Crystal  Space group  Functional  Result
C14 Laves phase DyRe2  -  r2SCAN meta-GGA  states at Fermi level with spin-orbit coupling 0.71 per eV per atom
Ca2LaSe4Sr  P2/m  r²SCAN+rVV10  daylight through a 10 nm film 92 %; width of hyperbolic range 0.00 eV; mean interband ε2 from 800 to 2500 nm 0.75
Y2MnIr4Ga3  P-4m2  r2SCAN meta-GGA  sizes of spin moments (with spin-orbit coupling, Mn) 3.61 μB
Bi2NSc4  I4/mmm  r2SCAN meta-GGA  site moments (N) -0.04 μB